First-principles data

Q: What does r²SCAN+rVV10 give for a shorted capacitor of polar (Pca21) ZrO2 (001) between Cr(110) electrodes (8 cation planes thick, bcc Cr strained to fit the film, abrupt single-domain model, polarization counted from cubic fluorite, at the interface that the polarization points away from) (remark: not checked against measurements)?
A: The areal density of O(film)–Cr(electrode) contacts is 23.8 per nm², the shortest O(film)–Cr(electrode) distance is 1.89 Å, the average O–Cr contact length (O in the film, Cr in the electrode) is 2.02 Å, the areal density of Zr(film)–Cr(electrode) contacts is 32.5 per nm², the shortest Zr(film)–Cr(electrode) distance is 2.85 Å and the average Zr–Cr contact length (Zr in the film, Cr in the electrode) is 3.24 Å.